Simulation summary

Formula  Space group  System  Theory  Remark  Energy of formation [eV per atom]  experimental value
zinc-blende indium mononitride  -  -  LDA  -  -0.33  InN (P63mc): formation enthalpy -4.8 kcal/mol, or -0.104 eV/atom (298 K)
Al1 Ba4 Sc1 Se10 Y2  Cm  -  optB88-vdW  doubtful: it includes the strain energy of another functional's geometry  -2.06  -
InScN2  I-42d  -  PET-MAD-S 1.6 (machine-learned potential)  -  -0.98  -
Ge2BiSb3Te8  C222  -  PET-MAD-S 1.6 (machine-learned potential)  -  -0.01  -
indium trifluoride  R-3c  initial space group R32  PET-MAD-S 1.6 (machine-learned potential)  -  -2.82  formation enthalpy -1189 kJ/mol
Al1 Ga1 In2 Se6  Cm  -  MACE-MPA-0+D3(BJ) (machine-learned potential)  -  -0.59  -
Co1 Ni1 Rh1  P3m1  -  GGA-PBEsol  doubtful  0.08  -
In4NPAs2  P1  P1 order with 50% unlike pairs  GGA-PBE  doubtful: it relaxed to a cell whose proportions differ from the given one's by over 8%  -0.04  -
Se1 Te1 Ti1  Pm  -  LDA  doubtful: it includes the strain energy of another functional's geometry  -0.92  -
As1 Cs2 Cu1 F6  P4/mmm  -  SevenNet-0 (machine-learned potential)  -  -2.12  -
Al5 B1 N6  R3  -  GGA-PBE  -  -1.25  -
Hf1 S1 Se1  -  nanosheet  rSCAN  doubtful: it includes the strain energy of another functional's geometry  -1.68  -
Ni3Pd3Sn2  Pm  -  WC  -  -0.27  -
S1 Se3 Sn2  P-6m2  -  LAK  doubtful: it includes the strain energy of another functional's geometry  0.03  -
TaSbO5  I4mm  -  LDA  doubtful: it includes the strain energy of another functional's geometry  -2.17  -
Ba2 Hf7 Se16  R-3  -  GGA-PBEsol  -  -1.38  -
Ge1 Hf1 Nb3 Si3  Pm  -  GGA-PBE  -  -0.55  -
VPtSe2Te2  P2/m  -  PBE+D3(BJ)  -  -0.34  -
K2 Mo1 O6 Ti1  Amm2  -  r²SCAN  -  -2.50  -
Al1 Ga2 Sb3  P6_3mc  -  LAK  doubtful: it includes the strain energy of another functional's geometry  -0.26  -
La1 N1 O2 Ti1  Pmma  -  r²SCAN  doubtful: it includes the strain energy of another functional's geometry  -3.00  -
Al1 As1 Ga1 Sb1  R3m  -  GGA-PBEsol  -  -0.23  -
N6 Sc5 Y1  P-3m1  -  LDA  -  -2.28  -
Hf1 O8 Sn3  Pmmm  -  GGA-PBEsol  -  -2.24  -
Hf1 Mo1 Se4  -  nanosheet  PET-OMAD-S (machine-learned potential)  -  -0.86  -
Se1 Te3 W2  Imm2  Imm2-ordered, unlike-pair fraction 29%  rev-vdW-DF2  -  -0.16  -
Mo2 Nb1 Ta1  P2/m  -  GGA-PBE  doubtful: it includes the strain energy of another functional's geometry  -0.08  -
Ir1 Ni4 Si10  Immm  -  GGA-PBE  -  -0.40  -
Cl3 P1 Sr3  Pm-3m  -  GGA-PBE  doubtful: it includes the strain energy of another functional's geometry  -2.07  -
Mo1 Nb3 S5 Se3  Cm  -  GGA-PBE  doubtful: it includes the strain energy of another functional's geometry  -0.95  -
manganese silicide  P6_3/mmc  optimized from the NiAs prototype  r²SCAN  doubtful: it includes the strain energy of another functional's geometry  -0.12  MnSi (P213): formation enthalpy -14.48 kcal/mol (298 K)
InHF2  P4/mmm  -  GGA-PBE  -  -1.57  -